HSE06 with spin-orbit coupling run on Ca3GaSbO7 in I4mm finished: valley splitting of the valence edge in HSE06 = 0.000 meV
HSE06 with spin-orbit coupling run on BiCuO2 in P21/m finished: valley splitting of the valence edge in HSE06 = 0.000 meV, share of Rashba's pattern in the conduction edge's spins in HSE06 = 0.00 %, share of Rashba's pattern in the valence edge's spins in HSE06 = 0.00 %
HSE06 with spin-orbit coupling run on (H3O)2TiF6 in P321 finished: valley splitting of the valence edge in HSE06 = 0.000 meV, share of Rashba's pattern in the conduction edge's spins in HSE06 = 0.00 %, share of Rashba's pattern in the valence edge's spins in HSE06 = 0.00 %
HSE06 with spin-orbit coupling run on Ba3AlSbO7 in I4mm finished: valley splitting of the valence edge in HSE06 = 0.000 meV
HSE06 with spin-orbit coupling run on Cu2ZnSiTeSe3 in P1 finished: valley splitting of the valence edge in HSE06 = 0.000 meV, excess of the least direct gap over the band gap with spin-orbit coupling in HSE06 = 0.00 eV